## O vacancy with 2 added H atoms near the monoclinic HfO2(001)/amorphous SiO2 interface, 2.0 Å into the amorphous SiO2 from interface 1
HSE06 results
remark: one site in one model; this method missed its lab check
Et − EV (+2/0, m-HfO2): 4.08 eV